First-principles data

| Crystal | Symmetry | Functional | Formation energy [eV per atom] |
|---|---|---|---|
| O1 Sc2 Sn2 Ti2 | I4/mmm | DFT-r2SCAN | -1.27 |